Calculated properties

According to SevenNet-0 (machine-learned potential), CrRh4 [I4/m] has a wavenumber of the lowest-lying optical phonon at the Brillouin zone centre (negative if imaginary) of 107.1 cm⁻¹.